Computed values

Within DFT-PBE, Cs$_2$BaHfS$_4$ (P$\bar{3}$m1, #164) is found to have a lattice parameter a of 4.090 Å, a unit cell dimension c of 17.18 Å, a mass density of 4.737 g/cm3 and an average distance from each atom to its closest neighbor of 2.986 Å.
CuInI$_4$ (R$\bar{3}$m, #166) was studied in PBE+D3(BJ), where its lattice parameter a equals 4.086 Å, its unit cell dimension c equals 78.58 Å, its mass density equals 6.015 g/cm3, its average distance from each atom to its closest neighbor equals 2.932 Å, its minimum first-shell coordination distance d$_{min}$ of In equals 3.056 Å and its maximum first-shell In–neighbour separation r$_{max}$ equals 3.061 Å.
Within DFT-PBEsol, In$_3$AsSb$_2$ (P3m1, #156) (+1.5% biaxial strain parallel to (0001), zero out-of-plane strain) is found to have an average distance from each atom to its closest neighbor of 2.754 Å, a minimum first-shell coordination distance d$_{min}$ of In of 2.655 Å and a maximum first-shell In–neighbour separation r$_{max}$ of 2.847 Å.
Sr₂RuPbO₆ (I4/m, tetragonal) (using the Sr₂RuSnO₆ cell parameters) was studied in DFT (LDA), where its density of states within about 0.2 eV of the Fermi energy equals 0.395 states/eV per atom, its spin polarisation in the vicinity of the Fermi level equals -89.49 % and its maximum atom-resolved spin moment equals 1.378 μB.
ReSSe (P$\bar{3}$m1, #164) was studied in DFT (LDA), where its ΔE$_f$ equals -0.4 eV atom⁻¹.
Cs$_2$CuAlCl$_6$ (P$\bar{3}$m1, #164) was studied in DFT-PBEsol, where its calculated VBM–CBM gap equals 2.2 eV.
SrSnNb$_2$O$_6$ (P4/mmm, #123) was studied in MACE-MPA-0 (machine-learned potential), where its elastic tensor component C$_{44}$ equals 26.07 GPa, its Poisson's ratio from the Hill-averaged bulk and shear moduli equals 0.373, its polycrystalline longitudinal sound velocity equals 6.527 km s⁻¹, its polycrystalline transverse sound velocity equals 2.933 km s⁻¹ and its Debye characteristic temperature from elastic data equals 411.6 K.
Within SevenNet-l3i5 (machine-learned potential), MgCd$_2$ZnO$_4$ (P3m1, #156) is found to have a wavenumber of the lowest-lying optical phonon at the Brillouin zone centre (negative if imaginary) of 41.17 1/cm.
KLuHf2O6 (Pmm2) was studied in MACE-MPA-0 (machine-learned potential), where its mean atomic volume equals 14 Å3/atom.
A two-dimensional crystal of VHfS$_2$Se$_2$ (both in-plane lattice constants changed by +1%) was studied in DFT-PBE (remark: doubtful), where its WF equals 5.6 eV.
Within DFT-r2SCAN, TaNb$_3$P$_4$ (C2/m, #12) is found to have a ΔE$_f$ of -0.7 eV atom⁻¹.
ScZnTlC$_2$ (P$\bar{4}$m2, #115) was studied in SevenNet-0 (machine-learned potential), where its ΔE$_f$ equals 0.7 eV atom⁻¹.
Within DFT-PBEsol, Ta$_3$SbO$_{10}$ (Pm, #6) ([100] axis strained uniaxially by -0.8%) (remark: doubtful) is found to have an average electron effective mass of 1.22 m_e.
As measured, Ga0.6In0.4As (alloy, F-43m) has a band gap of 0.9 eV (polycrystal, direct, n-type, extrapolated to 0 K, optical absorption). In2Ga3As5 (R3m) was studied in DFT-HSE06, where its calculated direct band gap equals 0.591 eV.
Within PET-OMat-S (machine-learned potential), PtCo$_2$NiSi$_4$ (Pm, #6) is found to have a ΔE$_f$ of -0.6 eV atom⁻¹.
WRh (P$\bar{6}$m2, #187) was studied in SevenNet-0 (machine-learned potential), where its bulk modulus equals 301 GPa.